DFT results

At the r2SCAN meta-GGA level, fluorine trapped by the carbon vacancy in Ti$_2$CN [I4$_1$/amd] (6 Ti adjacent to F, one N atom relocated from its regular position to one of the C sites) shows a d$_{min}$(F-Ti) of 2.29 Å and an off-center displacement of F from the vacancy at the nearest ideal N site of 0.03 Å.